Calculated properties

Task: estimate the PBEsol result for the (11-20) surface plane of AuNi2PtSc4 [R-3m] (d_slab = 11.4 Å).
Answer: N(E) within ~0.2 eV of E_F 0.713 states/eV per atom

Q: What does r2SCAN+rVV10 give for Ni5Pd [P-3m1]?
A: The N(E) within ~0.2 eV of E_F is 1.241 states/eV per atom, the spin polarisation in the vicinity of the Fermi level is -75.29 % and the largest local magnetic moment (spin contribution) is 0.847 μB.

Q: What does MS0 give for a (001) film of NiSi2Y2 (around 9 Å in thickness, indices relative to the ordered structure's axes, outermost Y exchanged for La)?
A: The N(E) within ~0.2 eV of E_F is 0.522 states/eV per atom.

Q: What does HSEsol give for the (110) surface plane of AuIrTi4 [P4/mmm] (d_slab = 4.3 Å)?
A: The N(E) within ~0.2 eV of E_F is 0.817 states/eV per atom.

Task: estimate the HSE06 result for the (001) surface plane of AuPd4 [Immm] (d_slab = 13.9 Å).
Answer: N(E) within ~0.2 eV of E_F 0.962 states/eV per atom

Task: estimate the r²SCAN result for IrV8 [I4/mmm].
Answer: N(E) within ~0.2 eV of E_F 1.093 states/eV per atom

Task: estimate the PBEsol result for the (101) surface of Sc5PtAu4 [P4/mmm] (6.6 Å film).
Answer: N(E) within ~0.2 eV of E_F 0.833 states/eV per atom

Task: estimate the PBEsol result for the (110) surface plane of Fe2V3 [P4/mmm] (d_slab = 8.1 Å).
Answer: N(E) within ~0.2 eV of E_F 1.061 states/eV per atom and spin polarisation in the vicinity of the Fermi level 0.18 %

Q: What does BEEF-vdW give for the (10-10) surface plane of GeNi2Zn2 [P-3m1] (d_slab = 13.6 Å)?
A: The N(E) within ~0.2 eV of E_F is 0.452 states/eV per atom.

Q: What does r2SCAN+SOC give for MoNi4 [I4/m]?
A: The N(E) within ~0.2 eV of E_F is 0.980 states/eV per atom.

Task: estimate the r2SCAN+SOC result for the (001) surface plane of LaRh4Sn6 [I-42m] (d_slab = 14.4 Å).
Answer: N(E) within ~0.2 eV of E_F 0.514 states/eV per atom

Task: estimate the HSE06 result for the (001) surface of Rh4Ni [Immm] (6.6 Å film).
Answer: N(E) within ~0.2 eV of E_F 0.367 states/eV per atom, spin polarisation in the vicinity of the Fermi level -21.88 % and largest local magnetic moment (spin contribution) 1.400 μB

Q: What does PBEsol give for a (110) film of Ag3Cu (~8 Å thick ({100} of the parent cubic lattice), outermost Ag replaced by Au) (remark: doubtful)?
A: The N(E) within ~0.2 eV of E_F is 0.336 states/eV per atom.

Task: estimate the r2SCAN+rVV10 result for the (110) surface plane of Co4Pt5Zn [P4/mmm] (d_slab = 3.8 Å).
Answer: N(E) within ~0.2 eV of E_F 0.786 states/eV per atom, spin polarisation in the vicinity of the Fermi level -62.78 % and largest local magnetic moment (spin contribution) 2.282 μB

Q: What does r²SCAN give for Hg2In2Sr [I4/mmm]?
A: The N(E) within ~0.2 eV of E_F is 0.353 states/eV per atom.

Task: estimate the LDA result for the (001) surface plane of AlGa2 [P4/mmm] (d_slab = 6.1 Å).
Answer: N(E) within ~0.2 eV of E_F 0.437 states/eV per atom

Q: What does PBEsol give for the (110) surface plane of Mn3Nb2Ti [P4/mmm] (d_slab = 4.2 Å)?
A: The N(E) within ~0.2 eV of E_F is 1.376 states/eV per atom and the largest local magnetic moment (spin contribution) is 1.714 μB.

Task: estimate the r²SCAN result for the (10-10) surface of WCo4Al [P-3m1] (8.0 Å film).
Answer: N(E) within ~0.2 eV of E_F 0.846 states/eV per atom, spin polarisation in the vicinity of the Fermi level -31.36 % and largest local magnetic moment (spin contribution) 1.972 μB

Task: estimate the PBEsol result for CuGaSrZn2 [Imm2].
Answer: N(E) within ~0.2 eV of E_F 0.511 states/eV per atom, Hill-averaged shear modulus G_H 27.33 GPa, Hill-averaged Young's modulus 71.72 GPa, ν_H 0.312, polycrystalline longitudinal sound velocity 4.027 km s⁻¹ and polycrystalline shear wave velocity 2.105 km s⁻¹

Task: estimate the HSE06 result for the (001) surface plane of Al5S8 [F-43m] (d_slab = 9.8 Å).
Answer: N(E) within ~0.2 eV of E_F 0.176 states/eV per atom

Task: estimate the r²SCAN result for the (100) surface plane of BiGa2Sn2 [P4/mbm] (d_slab = 8.6 Å).
Answer: N(E) within ~0.2 eV of E_F 0.424 states/eV per atom

Q: What does HSE06 give for the (110) surface plane of CeSb [Fm-3m] (d_slab = 11.1 Å)?
A: The N(E) within ~0.2 eV of E_F is 0.218 states/eV per atom, the spin polarisation in the vicinity of the Fermi level is 12.24 % and the largest local magnetic moment (spin contribution) is 1.007 μB.

Task: estimate the r2SCAN+SOC result for a sheet of S8SnTaW2 [Cm] (1 layer thick).
Answer: N(E) within ~0.2 eV of E_F 0.316 states/eV per atom

Q: What does r2SCAN+D3(BJ) give for a sheet of ordered Ga2S1.5Te1.5 [Cm] (2L)?
A: The N(E) within ~0.2 eV of E_F is 0.144 states/eV per atom.

Q: What does r²SCAN give for the (10-10) surface of W5Mo3 [R32] (4.1 Å film)?
A: The N(E) within ~0.2 eV of E_F is 0.969 states/eV per atom.

Q: What does HSE06 give for the (001) surface of Ta5Ru6Ni [Immm] (12.8 Å film)?
A: The N(E) within ~0.2 eV of E_F is 0.409 states/eV per atom.

Q: What does rVV10 give for Nb2NiS6 [C2/m]?
A: The N(E) within ~0.2 eV of E_F is 0.186 states/eV per atom, the Hill-averaged shear modulus G_H is 23.64 GPa, the Hill-averaged Young's modulus is 60.67 GPa and the ν_H is 0.283.

Task: estimate the PBEsol result for the (110) surface plane of Al4Rh5Zr [P4/mmm] (d_slab = 8.4 Å).
Answer: N(E) within ~0.2 eV of E_F 0.556 states/eV per atom

Task: estimate the r2SCAN+D3(BJ)-ATM result for the (101) surface plane of Al2CaZn4 [I4/mmm] (d_slab = 12.3 Å) (remark: doubtful).
Answer: N(E) within ~0.2 eV of E_F 0.415 states/eV per atom

Task: estimate the r2SCAN+rVV10 result for α-OSn.
Answer: N(E) within ~0.2 eV of E_F 0.034 states/eV per atom

Q: What does r²SCAN give for the (100) surface plane of AsCu2NiS4 [I-42m] (d_slab = 5.2 Å)?
A: The N(E) within ~0.2 eV of E_F is 0.290 states/eV per atom.

Q: What does v2-sregTM give for the (110) surface plane of AgGaSr2 [P4/mmm] (d_slab = 8.1 Å) (remark: doubtful)?
A: The N(E) within ~0.2 eV of E_F is 0.964 states/eV per atom.